{"formula": "γ-Sr₂GeSe₄", "xc": "r²SCAN+rVV10", "density [g/cc]": 4.66, "formation energy ΔE_cp relative to the most competing phases [meV/atom]": -12, "cohesive energy per atom [eV/atom]": 4.19, "measured": "density = 4.66 g/cm³ (orthorhombic, calculated from lattice parameters)"}
{"formula": "tetragonal scandium nickel silicide (ScNi₂Si₃)", "sg": "No. 139", "xc": "r2SCAN", "density [g/cc]": 4.87, "cohesive energy per atom [eV/atom]": 5.23, "total density of states (TDOS) at E_F [per eV per atom]": 0.373}
{"formula": "Ca3SnS4", "sg": "R3m", "xc": "r²SCAN+rVV10", "density [g/cc]": 3.27, "formation energy ΔE_cp relative to the most competing phases [meV/atom]": 25, "cohesive energy per atom [eV/atom]": 4.77}
{"formula": "tetragonal CrCoPt₂ intermetallic", "sg": "No. 123", "xc": "PBE", "density [g/cc]": 15.05, "formation energy ΔE_cp relative to the most competing phases [meV/atom]": 37, "cohesive energy per atom [eV/atom]": 5.24, "total density of states (TDOS) at E_F [per eV per atom]": 1.04}
{"formula": "trigonal Bi₂InPSe₃", "sg": "No. 156", "xc": "r²SCAN+rVV10", "density [g/cc]": 6.77, "formation energy ΔE_cp relative to the most competing phases [meV/atom]": 74, "cohesive energy per atom [eV/atom]": 3.11}
{"formula": "rhombohedral Li₁₅Cu₈Sn₆ intermetallic", "sg": "No. 166", "xc": "r2SCAN", "density [g/cc]": 5.05, "formation energy ΔE_cp relative to the most competing phases [meV/atom]": 52, "cohesive energy per atom [eV/atom]": 2.83, "total density of states (TDOS) at E_F [per eV per atom]": 0.29}
{"formula": "Sc2Ir3AuZn2", "sg": "P4/mmm", "case": "no spin", "xc": "r2SCAN", "density [g/cc]": 13.30, "cohesive energy per atom [eV/atom]": 5.17, "total density of states (TDOS) at E_F [per eV per atom]": 0.219}
{"formula": "tetragonal potassium manganese gold phosphide (KMn₂AuP₂)", "sg": "No. 107", "xc": "r²SCAN+rVV10", "density [g/cc]": 5.23, "formation energy ΔE_cp relative to the most competing phases [meV/atom]": 2, "cohesive energy per atom [eV/atom]": 3.70}
{"formula": "CaAg5P", "sg": "I4/mmm", "xc": "r2SCAN", "density [g/cc]": 7.76, "formation energy ΔE_cp relative to the most competing phases [meV/atom]": 57, "cohesive energy per atom [eV/atom]": 3.15, "total density of states (TDOS) at E_F [per eV per atom]": 0.32}
{"formula": "hexagonal NeP₂", "sg": "No. 194", "xc": "r²SCAN+D4", "density [g/cc]": 2.00, "formation energy ΔE_cp relative to the most competing phases [meV/atom]": 61}
{"formula": "rhombohedral Ti₅N₄S", "sg": "No. 166", "xc": "PBEsol", "density [g/cc]": 5.28, "total density of states (TDOS) at E_F [per eV per atom]": 0.58}
{"formula": "RhSeBr", "sg": "P63mc", "xc": "optB86b-vdW", "density [g/cc]": 6.47, "formation energy ΔE_cp relative to the most competing phases [meV/atom]": 5}